Computed values

Si(OH)3-NHSiH3 + H2O reaction in aqueous solution (Si–N cleavage, silicon nitride cluster model), no further explicit waters, etchant at 1 mol/L, direct path with no adduct by ωB97M-V/SMD//B3LYP-D4 (remark: this method missed its lab check) → Gibbs energy of the reactant complex relative to the separated reactants (25 °C) 9.0 kJ/mol, Gibbs energy of the transition state relative to the separated reactants (Si-O forms and Si-N breaks, 25 °C) 123.5 kJ/mol, Gibbs energy of the product complex relative to the separated reactants (25 °C) -18.7 kJ/mol
amorphous InGaZnO4 (cooled at 3 K/ps), O atom (bonded to 2 In, 1 Ga and 1 Zn; 3.40 Å from the defect) at interstitial H (charge +1; as a hydroxyl; nearest metals Zn at 2.3 Å, Zn at 2.4 Å, Zn at 2.5 Å, Ga at 2.6 Å and In at 2.9 Å) by r2SCAN (remark: not checked against measurements; a learned potential made the glass; includes a lasting rearrangement of the glass; without the cell's charged background, about 0.2 eV higher per unit of positive charge; with the core hole its sign may differ) → initial-state O 1s binding-energy shift (relative to its element's mean in the defect-free film) -0.13 eV, initial-state O 1s binding-energy shift (relative to the same atom without the defect) 0.04 eV
Si(100)-2×1 fully covered by H-Si-Si-H dimers, one impact of a neutral 50 eV Ar atom, incident along the surface normal, impact point 0.1 Å from the centre of the widest gap among the topmost atoms, path 1.91 Å from Si at 1.2 Å below the top and 0.15 Å from Si at 2.5 Å below the top, substrate at 0 K, snapshot at maximum force on the projectile by PBEsol on r2SCAN geometries (remark: not checked against measurements; one trajectory, not a mean) → potential energy (relative to the slab at rest and the projectile far away) 23.30 eV
TMS-silylated amorphous SiO2 with 2.1 O-SiMe3 and 2.1 OH per nm², C atom (in C6H10; bonded to 2 C, and to Si of the surface) of reacted 3-hexyne (turned into C7H13 (with CH3 from the slab, on Si)), θ = 0.69 nm⁻² by PBEsol ΔSCF on r2SCAN+rVV10 geometries (remark: not checked against measurements; one small patch, and a learned potential made the glass; the surface is metastable, as it has a lower form; other products may be lower) → core-level C 1s binding-energy shift (relative to C bonded to 2 C in gaseous hexyne) -1.50 eV
a-MgAl2O4, one N2 molecule, at one cell's bottleneck, in a ring of 3 Al, 2 Mg and 5 O atoms, centred 1.63 Å from the nearest atom of the undisturbed glass, closest contact N to O 2.28 Å, at the transition state by r2SCAN+rVV10 (remark: a learned potential made the glass; bonds of the glass change; a lower path may be missing) → harmonic wavenumber of the guest with the glass held still (highest mode) 2300 cm-1, harmonic wavenumber of the guest with the glass held still (2nd highest mode) 400 cm-1, harmonic wavenumber of the guest with the glass held still (3rd highest mode) 360 cm-1, harmonic wavenumber of the guest with the glass held still (4th highest mode) 290 cm-1, harmonic wavenumber of the guest with the glass held still (5th highest mode) 270 cm-1
S adsorbed on Pd(100), 1.6 × 10¹⁴ S atoms/cm², lowest-energy position by r2SCAN+rVV10 on rescaled rev-vdW-DF2 geometries (remark: the same calculation in rev-vdW-DF2 missed its lab check on pure metals) → adsorption energy (S taken from gaseous H2S minus H2, negative if exothermic) -2.66 eV
hydrogen loss from adsorbed SiH3 (SiH3* → SiH2* + H*) on the Si/Ti-terminated C54-TiSi2(131) slab with bulk axes a < b < c by harmonic transition-state theory on RPBE//rev-vdW-DF2 → log10 of the forward rate constant in s⁻¹ (200 °C) 9.5, log10 of the forward rate constant in s⁻¹ (300 °C) 10.2, log10 of the forward rate constant in s⁻¹ (400 °C) 10.7, log10 of the backward rate constant in s⁻¹ (300 °C, per site at unit coverages) 9.6
Ti2N (space group P42/mnm), Ca migration by the vacancy mechanism, on Ti's site, paired with a vacancy of Ti by r2SCAN (remark: not checked against measurements) → solute-vacancy binding energy (positive if they attract) 0.35 eV
LiNbO3-type lithium tantalate, Pb replacing Ta by r2SCAN → Bader charge of the Pb atom (defect charge +3) 2.22 e, Bader charge of the Pb atom (defect charge -1) 2.25 e, Bader charge of the Pb atom (defect charge -3) 1.45 e
hydroxylated monoclinic ZrO2(001), with 7.5 bridging OH per nm², after adsorbing 3.7 HCl per nm², 1.07 nm² cell by r2SCAN+rVV10 (remark: from a provisional projection) → mean Cl-Zr ICOHP (added Cl bonded to 1 Zr) -3.31 eV, mean Cl-Zr bond order ICOBI (added Cl bonded to 1 Zr) 0.55
o-hafnium oxide (space group Pca21), N replacing O, O site, CN = 4 (Hf), d_avg = 2.18 Å, M = 0 μB (q = +5), 1 μB (q = +4), metastable at q = +5 by HISS (remark: it has rearranged away from the named sites; one charge is never the lowest (negative U); an unsure charge correction; a lower structure may be missing; the host itself traps this carrier about as well; this method missed its lab check) → transition level above valence band (+5/+4) 0.53 eV, transition level below conduction band (+5/+4) 6.44 eV
the reaction Si2H6* → SiH3SiH2* + H* on Ru/Si-terminated CsCl-type RuSi(110) precovered with 14.4 Si per nm², 0.97 nm² cell by optB88-vdW//rev-vdW-DF2 (remark: the same calculation in rev-vdW-DF2 missed its lab check on clean surfaces' barriers; it binds differently on the clean surface) → energy of the transition state less that on the clean surface, both relative to the gas 2.26 eV
HCOOH adsorbed on Mo(321) precovered with 1.8 acac per nm², 1.67 nm² cell, acac: acetylacetonate by optB88-vdW//rev-vdW-DF2 (remark: the same calculation in rev-vdW-DF2 missed its lab check on clean surfaces; the layer has a lower arrangement that the search missed) → adsorption energy (negative if bound) -1.78 eV
HfZrO4 (HZO) (space group Pc), complex formed by La replacing Zr and F replacing O, polar orthorhombic phase, Hf and Zr in alternate (001) planes, charge -1, spin 1/2, on the O site with 1 Hf and 2 Zr at a mean 2.11 Å, about C1 symmetry, nucleus: Zr with 7 O at 2.07 to 2.22 Å, 3.3 Å from the atom with the most spin by DD-PBE0 on HSE06 geometries (remark: this charge is never the stable one) → net spin on the atom (in its Voronoi cell) 0.100 electrons
NiSi2 (space group Fm-3m), Ti migration by the vacancy mechanism, on Ni's site, paired with a vacancy of Ni by PBEsol on r2SCAN geometries (remark: not checked against measurements) → solute-vacancy binding energy (positive if they attract) 0.86 eV
CCCH2CH2C(O)O* + O* → CCCH2CHC(O)O* + OH* step on the (100) surface of Ir by rev-vdW-DF2 (remark: the barrier may be too low, as DFT didn't follow the whole path) → C-H distance in the transition state (breaking bond) 1.55 Å, H-O distance in the transition state (forming bond) 1.09 Å, magnitude of the transition state's imaginary frequency (rigid slab) 487 cm-1, net Bader charge on the adsorbate in the transition state -1.70 e, zero-point correction to the forward barrier -0.16 eV
4H-silicon carbide (space group P63mc), Cd replacing Si, 4H, charge state +1, S = 3/2, hexagonal Si site, approximately C_3v symmetry by HSE06 → net spin on all the C atoms 2.65 electrons, net spin on all the Cd atoms 0.23 electrons, net spin on all the Si atoms 0.13 electrons
GaN (gallium nitride), complex formed by P replacing N and Fe replacing Ga, charge -1, spin 2, about Cs symmetry, nucleus: Fe with 3 N at 1.99 to 2.07 Å and 1 P at 2.25 Å, part of the defect and with the most spin by r2SCAN on HSE06 geometries (remark: transition-metal guests' couplings missed their lab check; the orbital term is left out, and may be large) → isotropic ⁵⁷Fe hyperfine coupling a -8.09 MHz, axial ⁵⁷Fe hyperfine coupling b (A∥ = a + 2b) 4.94 MHz
Ni3Si (trinickel silicide) (space group Pm-3m), Ta replacing Si, chemical-potential range limited by precipitation of the pure elements or by vacancies forming spontaneously, without other compounds as competing phases by PBEsol on r2SCAN geometries (remark: not checked against measurements) → solution energy (Ni-rich, Ta from bulk Ta) -1.26 eV, solution energy (Si-rich, Ta from bulk Ta) 0.85 eV
ZrB2 (zirconium diboride) (space group P6/mmm), F interstitial migration, along the fastest axis, parallel to the (001) plane, HF and H2 partial pressures of 1 bar each, dilute-solution approximation, compound formation neglected by PBEsol + harmonic transition-state theory on rescaled r2SCAN geometries and vibrations (remark: not checked against measurements) → log10 of the permeability in atoms/(m s) (100 °C) -75.9, log10 of the permeability in atoms/(m s) (400 °C) -34.4, log10 of the permeability in atoms/(m s) (800 °C) -15.0
Al4Sb3As (space group P-43m), Li replacing Al, ordered alloy, chemical potentials referenced to the elemental phases by r2SCAN+rVV10 with HSE06 band edges (remark: not checked against measurements) → formation energy with Fermi level in mid gap 0.93 eV, most stable charge with Fermi level in mid gap -2 e
Zn3MgSe4 (space group P-43m), Bi replacing Mg, chemically ordered alloy by DD-RSH-CAM (remark: this charge state isn't settled) → distance from the Bi atom to its nearest neighbour, Se (charge +2) 2.71 Å, displacement of the Bi atom from the lattice site (charge +2) 0.01 Å
the aqueous cleavage of the Ge-O bond of Ge(OH)3-OSiH3 (a cluster model of SiGe's oxide) by OH⁻, 6 further explicit waters, etchant at 1 mol/L, associative path by LC-ωPBE-D3(BJ)/SMD//B3LYP-D4 (remark: this method missed its lab check; in ωB97M-V/SMD it lies below a neighboring minimum, so is no barrier from that side) → Gibbs energy of the second transition state relative to the separated reactants (H transfer, 25 °C) 10.3 kJ/mol
polar orthorhombic (Pca21) HfO2 with In on 6.25% of the cation sites and compensating vacancies on 1.56% of the O sites, (111) film at +2% biaxial strain, one quasi-random Hf30In2O63 cell, uniform polarization reversal with the polar and spacer layers swapping roles by PBEsol (remark: not checked against measurements; another path to the same state is lower) → switching barrier 66.1 meV per formula unit